| crystal | space group | method | result |
|---|---|---|---|
| Na8SiSb4 | Fd-3m | r²SCAN+rVV10 | electrons per atom (filled shells, Si 3p) 2.7; electrons per atom (filled shells, Sb 5s) 1.7; band centre from the valence band top (filled shells, Sb 5s) -8.18 eV; electrons per atom (filled shells, Sb 5p) 4.4; band centre from the valence band top (filled shells, Sb 5p) -1.25 eV |
| Y2Rh2ZnAl | Ibam | r2SCAN | electrons per atom (filled shells, Y 4d) 2.0; band centre from the Fermi level (filled shells, Y 4d) -2.16 eV; electrons per atom (filled shells, Rh 4d) 8.6; band centre from the Fermi level (filled shells, Rh 4d) -2.59 eV; electrons per atom (filled shells, Zn 3d) 9.9; band centre from the Fermi level (filled shells, Zn 3d) -7.38 eV |